Simulation summary

Ca2Pt3RhSi4 (P-4m2, no. 115) / r2SCAN meta-GGA / absorption of a small sphere in water (400 to 700 nm) 25 μm²/μm³ / absorption of a small sphere in water (700 to 1350 nm) 5.2 μm²/μm³
Al2CoCuIr2V2 (P-4m2, no. 115) / r2SCAN meta-GGA / absorption of a small sphere in water (400 to 700 nm) 8.9 μm²/μm³ / absorption of a small sphere in water (700 to 1350 nm) 4.3 μm²/μm³
AlBi4Sr4 (P4_2/nmc, no. 137) / r2SCAN+rVV10 / absorption of a small sphere in water (400 to 700 nm) 9.2 μm²/μm³ / absorption of a small sphere in water (700 to 1350 nm) 5.4 μm²/μm³
GaP2Pd7 (I4/mmm, no. 139) / r2SCAN meta-GGA / absorption of a small sphere in water (400 to 700 nm) 18 μm²/μm³ / absorption of a small sphere in water (700 to 1350 nm) 4.1 μm²/μm³
Al3BaGa2Sr2 (P6_3/mmc, no. 194) / r2SCAN meta-GGA / absorption of a small sphere in water (400 to 700 nm) 16 μm²/μm³ / absorption of a small sphere in water (700 to 1350 nm) 5.5 μm²/μm³
BaPd2SnSb (P21/m) / r2SCAN meta-GGA / absorption of a small sphere in water (400 to 700 nm) 32 μm²/μm³ / absorption of a small sphere in water (700 to 1350 nm) 6.5 μm²/μm³
B2Co2N3Y3 (I4/mmm, no. 139) / r2SCAN meta-GGA / absorption of a small sphere in water (400 to 700 nm) 17 μm²/μm³ / absorption of a small sphere in water (700 to 1350 nm) 7.1 μm²/μm³
Mo4V3 (R-3, no. 148) / r2SCAN meta-GGA / absorption of a small sphere in water (400 to 700 nm) 10 μm²/μm³ / absorption of a small sphere in water (700 to 1350 nm) 3.9 μm²/μm³
Al2MgZn6 (Immm, no. 71) / r2SCAN meta-GGA / absorption of a small sphere in water (400 to 700 nm) 5.6 μm²/μm³ / absorption of a small sphere in water (700 to 1350 nm) 1.6 μm²/μm³
MgGa4Al (P6/mmm) / r2SCAN meta-GGA / absorption of a small sphere in water (400 to 700 nm) 3.9 μm²/μm³ / absorption of a small sphere in water (700 to 1350 nm) 0.60 μm²/μm³
CuNb4Se8 (C2/m, no. 12) / r2SCAN+rVV10 / absorption of a small sphere in water (400 to 700 nm) 7.2 μm²/μm³ / absorption of a small sphere in water (700 to 1350 nm) 4.1 μm²/μm³
InNb14W (P4/mmm, no. 123) / r2SCAN meta-GGA / absorption of a small sphere in water (400 to 700 nm) 13 μm²/μm³ / absorption of a small sphere in water (700 to 1350 nm) 3.2 μm²/μm³
La4S8ScY3 (R-3m, no. 166) / r2SCAN meta-GGA / absorption of a small sphere in water (400 to 700 nm) 54 μm²/μm³ / absorption of a small sphere in water (700 to 1350 nm) 5.5 μm²/μm³
AsSc2Se (P6_3/mmc, no. 194) / r2SCAN meta-GGA / absorption of a small sphere in water (400 to 700 nm) 13 μm²/μm³ / absorption of a small sphere in water (700 to 1350 nm) 12 μm²/μm³
Rh2TiAl (I4/mmm) / r2SCAN meta-GGA / absorption of a small sphere in water (400 to 700 nm) 9.5 μm²/μm³ / absorption of a small sphere in water (700 to 1350 nm) 5.2 μm²/μm³
BLuPt2 (P6_222, no. 180) / r2SCAN meta-GGA / absorption of a small sphere in water (400 to 700 nm) 14 μm²/μm³ / absorption of a small sphere in water (700 to 1350 nm) 4.6 μm²/μm³